Computed values

r²SCAN+rVV10 run on rearranged surface-fluorinated wz-ZnO(101̄0) slab bearing F, with HF adsorbed at an areal density of 1.5 nm⁻², 1.34 nm² slab cell (remark: a rebuilt layer, which a real surface needn't reach; from a provisional projection) finished: average F–Zn ICOHP of added F bonded to 2 Zn = -1.78 eV, average F–Zn ICOBI of added F atoms coordinated to 2 Zn = 0.20